Simulation summary

When a neutral F vacancy (site 4 of 6) in K2AsHF6 (P1) (30-atom cell, from the pure elements) is calculated with PBEsol, the defect formation enthalpy ΔHf is 5.28 eV.